## amorphous InGaZnO4 with a low mass density of 4.75 g cm⁻³, In atom (bonded to 5 O at 2.03 to 2.30 Å), defect-free quenched configuration #1
LAK on r2SCAN geometries results
remark: such values missed their lab check, which had only other elements; a learned potential made the glass
¹¹⁵In NMR quadrupolar coupling parameter C_Q: -312 MHz